First-principles data

| formula | case | theory | remark | thermochemical threshold energy at 0 K [eV] |
|---|---|---|---|---|
| gas-phase negative ion formation via e⁻ + IrOF → IrO⁻ + F | - | B2GP-PLYP-D3(BJ)//ωB97X-D3(BJ) | not checked against measurements | 3.33 |
| dissociative electron ionisation of isolated Sb(SH) (products: Sb⁺, SH, 2 e⁻) | - | ωB97M-V//ωB97X-D3(BJ) | not checked against measurements; an atom's spin-orbit lowering may be too small | 10.97 |
| the gas-phase ion-pair formation e⁻ + V(SH)3 → V(SH)2⁺ + SH⁻ + e⁻ | - | PBE0-D3(BJ)//ωB97X-D3(BJ) | not checked against measurements | 8.67 |
| gas-phase negative ion formation via e⁻ + TeOF → TeO⁻ + F | - | ωB97M-V//ωB97X-D3(BJ) | not checked against measurements | 1.95 |
| gas-phase dissociative ionization e⁻ + SiI(NMe2) → Si(NMe2) + I⁺ + 2 e⁻ | - | B2GP-PLYP-D3(BJ)//ωB97X-D3(BJ) | not checked against measurements | 13.28 |
| electron-impact ion-pair formation from gas-phase SF4 giving SF3⁺ and F⁻ | - | PBE0-D3(BJ)//ωB97X-D3(BJ) | not checked against measurements | 9.11 |
| dissociative electron ionisation of isolated Si(NH2)3 (products: Si(NH2)2, NH2⁺, 2 e⁻) | - | CCSD(T)//ωB97X-D3(BJ) | not checked against measurements | 13.48 |
| electron-impact ion-pair formation from gas-phase HfFCl2 giving HfFCl⁺ and Cl⁻ | - | PBE0-D3(BJ)//ωB97X-D3(BJ) | not checked against measurements | 9.18 |
| the gas-phase dissociative ionization e⁻ + GaMe2(OPh) → GaMe2⁺ + OPh + 2 e⁻ | - | ωB97M-V//ωB97X-D3(BJ) | not checked against measurements | 9.35 |
| gas-phase dissociative ionization e⁻ + SnMe2Et → SnMeEt⁺ + CH3 + 2 e⁻ | - | r²SCAN-D4//ωB97X-D3(BJ) | not checked against measurements | 8.98 |
| the gas-phase dissociative electron attachment e⁻ + P(iPr)Cl2 → P(iPr)Cl⁻ + Cl | - | r²SCAN-D4//ωB97X-D3(BJ) | not checked against measurements | 2.33 |
| the gas-phase dissociative electron attachment e⁻ + RuH(PF3)4 → RuH(PF3)3⁻ + PF3 | - | PBE0-D3(BJ)//ωB97X-D3(BJ) | not checked against measurements | -0.95 |
| the gas-phase dissociative ionization e⁻ + TaO2Cl → TaO2⁺ + Cl + 2 e⁻ | - | r²SCAN-D4//ωB97X-D3(BJ) | not checked against measurements | 13.32 |
| electron-impact ion-pair formation from gas-phase GeF4 giving GeF3⁺ and F⁻ | - | ωB97M-V//ωB97X-D3(BJ) | not checked against measurements | 11.98 |
| the gas-phase ion-pair formation e⁻ + Sc(vinyl)Cl2 → Sc(vinyl)Cl⁺ + Cl⁻ + e⁻ | - | B2GP-PLYP-D3(BJ)//ωB97X-D3(BJ) | not checked against measurements | 8.13 |
| the gas-phase dissociative ionization e⁻ + iPr-amd → (CH3)2CHNC(CH3)N + iPr⁺ + 2 e⁻ | parent molecule: the neutral radical of the N,N'-diisopropylacetamidinato ligand | B2GP-PLYP-D3(BJ)//ωB97X-D3(BJ) | not checked against measurements | 10.42 |
| Cl atom loss from gaseous BCl2(PH3) upon electron attachment, with rearrangement of the BCl(PH3)⁻ fragment | - | PBE0-D3(BJ)//ωB97X-D3(BJ) | not checked against measurements | 1.33 |
| gas-phase ion-pair formation e⁻ + PH2(NHtBu) → PH(NHtBu)⁺ + H⁻ + e⁻ | - | CCSD(T)//ωB97X-D3(BJ) | not checked against measurements | 9.06 |
| gas-phase dissociative electron attachment e⁻ + Ge(OH)(dmap) → Ge(dmap) + OH⁻ | dmap: 1-dimethylamino-2-propoxo | PBE0-D3(BJ)//ωB97X-D3(BJ) | not checked against measurements | 2.65 |
| the gas-phase dissociative electron attachment e⁻ + WF5 → WF4 + F⁻ | - | CCSD(T)//ωB97X-D3(BJ) | not checked against measurements | 1.20 |
| dissociative attachment process e + TeCl2 → Cl⁻ + TeCl in the gas phase | - | PBE0-D3(BJ)//ωB97X-D3(BJ) | not checked against measurements | -0.96 |
| ion-pair dissociation of gaseous CBr into C⁺ and Br⁻ by electron impact | - | ωB97M-V//ωB97X-D3(BJ) | not checked against measurements | 11.39 |
| process GeCl3Br(g) + e⁻ → GeCl2Br(g) + Cl⁺(g) + 2e⁻ | - | r²SCAN-D4//ωB97X-D3(BJ) | not checked against measurements | 16.66 |
| the gas-phase dissociative ionization e⁻ + SiHBrI → SiHI⁺ + Br + 2 e⁻ | - | PBE0-D3(BJ)//ωB97X-D3(BJ) | not checked against measurements | 11.47 |
| process HOBr(g) + e⁻ → BrO(g) + H⁺(g) + 2e⁻ | - | B2GP-PLYP-D3(BJ)//ωB97X-D3(BJ) | not checked against measurements | 17.66 |
| the gas-phase ion-pair formation e⁻ + TaCl4(StBu) → TaCl4⁻ + StBu⁺ (rearranged) + e⁻ | - | B2GP-PLYP-D3(BJ)//ωB97X-D3(BJ) | not checked against measurements; a ground state's spin is unsure | 7.58 |
| electron-impact ion-pair formation from gas-phase GaHFCl giving GaHF⁺ and Cl⁻ | - | B2GP-PLYP-D3(BJ)//ωB97X-D3(BJ) | not checked against measurements | 8.72 |
| gas-phase dissociative ionization e⁻ + InMe(OSiH3) → In(OSiH3) + CH3⁺ + 2 e⁻ | - | CCSD(T)//ωB97X-D3(BJ) | not checked against measurements | 10.29 |
| gas-phase negative ion formation via e⁻ + RuO2I2 → RuOI2⁻ + O | - | ωB97M-V//ωB97X-D3(BJ) | not checked against measurements; unsure, as CCSD(T) disagrees | 0.50 |
| the gas-phase dissociative ionization e⁻ + InCl(OiPr) → In(OiPr) + Cl⁺ + 2 e⁻ | - | r²SCAN-D4//ωB97X-D3(BJ) | not checked against measurements | 15.31 |
| gas-phase dissociative ionization e⁻ + Ru(CO)3(thf) → Ru(CO)2(thf) + CO⁺ + 2 e⁻ | thf: tetrahydrofuran | ωB97M-V//ωB97X-D3(BJ) | not checked against measurements | 15.68 |
| process AgI(g) + e⁻ → Ag(g) + I⁺(g) + 2e⁻ | - | PBE0-D3(BJ)//ωB97X-D3(BJ) | not checked against measurements; includes a large, rough spin-orbit shift | 12.75 |